Calculated properties

FeCuTeSe [Pmm2] | r²SCAN | mean atomic volume: 24 A^3/atom
titanium dinitride [I4/mmm] | r²SCAN | ω_max(Γ) without LO-TO splitting: 2125 cm⁻¹ | wavenumber of the softest optical phonon: 169 cm⁻¹ | phonon ω_rms: 611 cm⁻¹
Bi₂DyCsSe₅ [Pnma], temperature: 300 | r2SCAN+rVV10 | Γ_4ph/Γ_total of heat-carrying phonons at 300 K (r2SCAN, BTE): 9.0 % | Λ_50 at 300 K (phonon BTE, r2SCAN): 15.1 nm
wurtzite aluminum antimonide | HSE06 | theoretical E_g: 1.6 eV [measured: AlSb (F-43m): band gap = 1.63 eV (300 K, bulk)]
TaInS₂ [P6̄m2] | r2SCAN, with independent particles | thin-film extinction coefficient (k) at λ = 248 nm: 1.47 | thin-film refractive index (n) at λ = 248 nm: 2.76
Ta₄BTe₄ [Pbam] | r2SCAN, from the Fermi surface | average plasma frequency ω_p: 1.59 eV
Mo₂Al₂BiSmO₁₂ [P2₁] | r2SCAN+U | E_form: -2.6 eV/atom
Sn₂Au₂LiNa₂ [P4̄m2] | r²SCAN | magnetization M: 0.0 μB/atom